Compound	Symmetry	System	Method	Remark	Result
S3 Ta2 Te3 W1	#8	-	r2SCAN+D3(BJ)	-	density 8.297 g/cm³; mean distance to the nearest neighbour 2.530 Å; lattice constant a 14.01 Å; lattice constant b 3.481 Å; lattice constant c 9.339 Å; β of the conventional cell 115.8 °
Mg1 S2 Se4 Zn5	#8	neutral missing zinc atom (site 3 of 5), 24-atom supercell	rev-vdW-DF2	doubtful: the moment doesn't fit the electron count, so bands are partly filled on this k-mesh	net spin moment of the cell 0.979 μB; largest spin moment on one atom 0.147 μB
Ag1 As1 Ca1 O4	#82	(100) face, thickness t = 5.6 Å	HSE06	-	calculated band gap 4.28 eV
Al1 Co1 Ir2	#156	(11-20) face, thickness t = 8.1 Å	LDA	-	calculated band gap 0.00 eV
Ca6Ge2O	P21/c	S substituting for O, 1 in 4	HSE06	-	calculated widest gap near the Fermi level 0.537 eV; calculated gap between filled and empty levels 0.537 eV
Bi2 Br1 O4 Pr1	#123	neutral oxygen self-interstitial, 32-atom supercell	r2SCAN	-	density of states within about 0.4 eV of the Fermi level 0.296 states/eV per atom; spin polarisation near the Fermi level 86.65 %; largest spin moment on one atom 1.808 μB
Ag1 Au1 Zr6	#139	(100) face, thickness t = 4.5 Å	r2SCAN	-	density of states within about 0.2 eV of the Fermi level 1.089 states/eV per atom
Mn3Fe6Pt2Pd	Pmm2	-	MGGAC	-	density of states within about 0.4 eV of the Fermi level 0.617 states/eV per atom; spin polarisation near the Fermi level -55.08 %; largest spin moment on one atom 3.957 μB